DFT results

## bare Ru(0001), surface Ru atom (bonded to 9 Ru, and to 2 C and Ru of the adsorbate; level with the adsorbate-free surface's top heavy atom) beside the adsorbed product of the step Ru(dmbd)(CO)3 → Ru(dmbd)(CO)2* + CO* (dmbd = 2,3-dimethylbutadiene), coverage 0.99 per nm²
r2SCAN on r2SCAN+rVV10 geometries results
remark: the product may have lower forms
Q<sub>Bader</sub> of Ru (ground state): 0.11 e
final-state partial charge on Ru from Bader analysis, including the charge of the core hole: -0.20 e